According to r2SCAN, neutral V_Cu in Cu-Ag compound Cu3Ag [P4/nmm] has a change in total cell magnetization due to one vacancy of 0.00 μ_B.
According to the study of doping limits (r2SCAN+rVV10, against HSE06's band edges), kesterite-type SnZnCu2Se4 has a p-type pinning level E_pin − E_VBM of 0.06 eV, an upper limit of the Fermi level under n-type doping, measured down from the CBM of 0.24 eV and a lesser of the p-type doping limit above EV and the n-type doping limit below EC of 0.06 eV.
According to r2SCAN, sodium fluoride (Na4F3) [R-3m] has a magnetization M of 0.0 μB per atom.
According to r2SCAN+rVV10, the Ta-Mn compound TaMn3 [P3m1] has an incompressibility of 114 GPa.